With harmonic transition-state theory on RPBE//rev-vdW-DF2, we obtain for the decomposition of surface-bound MoOI4 to surface-bound MoOI3 and iodine adatom on Mo(321) (remark: a pose with a barely broken bond is lower) a log10 of the reverse rate coefficient in s⁻¹ per surface site at 300 °C, for unit coverages of the reacting species of -4.0. Calculations on CH2N(a) → HCN(a) + H(a) on the Si-terminated (112) face of the tetragonal polymorph of MoSi2 with harmonic transition-state theory on optB88-vdW//rev-vdW-DF2 (remark: the same calculation in rev-vdW-DF2 missed its lab check on barriers; the surface itself rearranges; the barrier may be too low, as DFT didn't follow the whole path) yield a log10 of the reverse rate coefficient in s⁻¹ per surface site at 300 °C, for unit coverages of the reacting species of 2.5. With harmonic transition-state theory on RPBE//rev-vdW-DF2, we obtain for the decomposition of surface-bound Al(CH3)Cl2 to surface-bound Al(CH3)Cl and chlorine adatom on Ru(0001) (remark: the path may not begin at the reactant's pose; no saddle, as the path falls straight to the products) a log10 of the reverse rate coefficient in s⁻¹ per surface site at 300 °C, for unit coverages of the reacting species of 10.0 and a log10 of the reaction probability per incident gas molecule at 300 °C of 0.0.